[r2SCAN on HSE06 geometries] 4H-SiC (P6₃mc, No. 186), Pd_{Si}, 4H polytype, charge 0, spin 1, on the hexagonal site of Si, about Cs symmetry, nucleus: C with 4 Si at 1.87 to 1.89 Å, 4.79 Å from the atom with the most spin (remark: the ground state is unsure; in a test radical the isotropic part was over 25% off the all-electron value): isotropic HFCC for ¹³C = 6.92 MHz, axial component b of the carbon-13 hyperfine tensor (A∥ = a + 2b) = 1.32 MHz